rev-vdW-DF2 run on COOH(ads) on Ir(111) with an initial EtCp coverage of 1.2 per nm², supercell area of 1.61 nm² finished: shortest adsorbate-to-substrate O–Ir bond distance = 2.21 Å, shortest adsorbate-to-substrate C–Ir bond distance = 1.98 Å, maximum O–C bond distance in the adsorbate = 1.34 Å, O–H bond length in the adsorbate = 0.98 Å